Task: estimate the optB88-vdW//rev-vdW-DF2 result for the reaction SiH2I2* → SiHI2* + H* on Co/Si-terminated CoSi(100) precovered with 1.9 (EtCp) per nm² (1.56 nm² cell) (remark: the same calculation in rev-vdW-DF2 missed its lab check on clean surfaces' barriers).
Answer: transition-state energy relative to the separately adsorbed products 0.31 eV and TS energy vs. gas-phase reactant -2.12 eV

Q: What does LAK on r2SCAN geometries give for an O atom (bonded to 4 Zn at 1.95 to 2.01 Å) in amorphous In-Zn oxide (In:Zn = 1:5) (defect-free, quenched sample 6) (remark: such values missed their lab check; a learned potential made the glass)?
A: The oxygen-17 quadrupolar coupling C_Q is 1.33 MHz.

Task: estimate the r2SCAN-D4/SMD//B3LYP-D4 result for the transformation of Sn(OH)3(OSnF(OH)2) into SnFCl(OH)2 and Sn(OH)4 by reaction with HCl under aqueous conditions (undissociated molecules at 1 mol/L in pure water, no explicit solvent) (remark: checked against only a few measurements).
Answer: ΔG at 25 °C -58.6 kJ mol⁻¹

Task: estimate the LAK on r2SCAN geometries result for an O atom (bonded to 2 Ga and 1 Zn at 1.87 to 1.94 Å) in amorphous oxide of Ga and Zn in the atomic ratio 2:1 (defect-free, quenched sample 4) (remark: such values missed their lab check; a learned potential made the glass).
Answer: oxygen-17 quadrupolar coupling C_Q 5.06 MHz